Calculated properties

compound & space group & system & theory & remark & result & experiment \\
\hline
orthorhombic MnPO4 & Cmcm & +2% (001) biaxial strain & GGA-PBEsol & - & magnetic moment per atom 0.67 Bohr magnetons per atom & - \\
orthorhombic NbTi3Si8 & Pmm2 & - & GGA-PBE & - & density of electronic states g(E) within roughly 0.4 eV on either side of the Fermi level 0.330 states/eV per atom & - \\
HfTa2 & Fd-3m & on the lattice of HfV2 & GGA-PBE & - & average nearest-neighbor distance 2.736 angstrom; ⟨d⟩ from the Ta site to its 6 NNs 2.587 angstrom & - \\
wurtzite AlSb & - & -1% (11-20) biaxial strain & GGA-PBEsol & doubtful & ε_s 12.9 & unstrained AlSb (F-43m): static permittivity = 11 (300 K) \\
ZrNbSi2O8 & P1 & - & GGA-PBEsol & doubtful & density of electronic states g(E) within roughly 0.4 eV on either side of the Fermi level 0.336 states/eV per atom & - \\
trigonal AlSb2BiTe5 & P3m1 & - & GGA-PBE & doubtful & density of electronic states g(E) within roughly 0.2 eV on either side of the Fermi level 0.138 states/eV per atom & - \\
orthorhombic MnFe2Pt3Ni6 & Pmm2 & - & r2SCAN meta-GGA & - & heat of formation -0.29 eV/atom & - \\
orthorhombic HfZr2Ta3N6 & Pmm2 & +0.5% (010) biaxial strain & GGA-PBEsol & - & density of electronic states g(E) within roughly 0.4 eV on either side of the Fermi level 0.360 states/eV per atom & - \\